{"formula": "h-BN", "sg": "P6₃/mmc", "case": "Al_B, at the measured lattice, charge -1, spin 1/2, about Cs symmetry, nucleus: N with 3 B at 1.43 to 1.49 Å, 1.49 Å from the atom with the most spin, mean of 2 alike", "xc": "DFT-HSE06", "remark": "this charge is never the stable one", "¹⁴N principal hyperfine coupling constant (smallest in magnitude) [MHz]": 7.73, "¹⁴N principal hyperfine coupling constant (middle by magnitude) [MHz]": 8.00, "largest-magnitude principal component of the nitrogen-14 hyperfine interaction [MHz]": 14.2, "core-polarization correction to the ¹⁴N Fermi-contact hyperfine coupling [MHz]": -1.59}
{"formula": "wurtzite GaN", "sg": "P63mc", "case": "Pd on Ga's site, charge -1, spin 1, about Cs symmetry, nucleus: N with 3 Ga at 1.91 Å and 1 Pd at 2.14 Å, 2.14 Å from the atom with the most spin", "xc": "DFT-HSE06", "¹⁴N principal hyperfine coupling constant (smallest in magnitude) [MHz]": 12.0, "¹⁴N principal hyperfine coupling constant (middle by magnitude) [MHz]": 13.0, "largest-magnitude principal component of the nitrogen-14 hyperfine interaction [MHz]": 26.9, "core-polarization correction to the ¹⁴N Fermi-contact hyperfine coupling [MHz]": -4.97}
{"formula": "AlN (aluminum nitride)", "case": "Au_Al, charge +1, spin 3/2, about C3v symmetry, nucleus: N with 4 Al at 1.87 to 1.90 Å, 4.8 Å from the atom with the most spin, mean of 6 alike", "xc": "DFT-HSE06", "¹⁴N principal hyperfine coupling constant (smallest in magnitude) [MHz]": 0.22, "¹⁴N principal hyperfine coupling constant (middle by magnitude) [MHz]": 0.23, "largest-magnitude principal component of the nitrogen-14 hyperfine interaction [MHz]": 1.83, "core-polarization correction to the ¹⁴N Fermi-contact hyperfine coupling [MHz]": -0.48}
{"formula": "sinoite (Si₂N₂O)", "case": "B_Si–B_Si complex, charge -1, spin 1/2, about C1 symmetry, nucleus: N with 2 B at 1.68 to 1.69 Å and 1 Si at 1.79 Å, with the most spin", "xc": "DFT-HSE06", "¹⁴N principal hyperfine coupling constant (smallest in magnitude) [MHz]": -5.64, "¹⁴N principal hyperfine coupling constant (middle by magnitude) [MHz]": -5.80, "largest-magnitude principal component of the nitrogen-14 hyperfine interaction [MHz]": 116, "core-polarization correction to the ¹⁴N Fermi-contact hyperfine coupling [MHz]": -40.9}
{"formula": "β-Si₃N₄", "sg": "P6₃/m", "case": "Si_N–Si_N complex, charge +1, spin 1/2, on the N site with 3 Si at a mean 1.73 Å and the N site with 3 Si at a mean 1.73 Å, about C3 symmetry, nucleus: N with 3 Si at 1.71 to 1.72 Å, 3.14 Å from the atom with the most spin, mean of 3 alike", "xc": "DFT-HSE06", "remark": "this charge is never the stable one", "¹⁴N principal hyperfine coupling constant (smallest in magnitude) [MHz]": -0.44, "¹⁴N principal hyperfine coupling constant (middle by magnitude) [MHz]": -1.03, "largest-magnitude principal component of the nitrogen-14 hyperfine interaction [MHz]": -1.16, "core-polarization correction to the ¹⁴N Fermi-contact hyperfine coupling [MHz]": -0.02}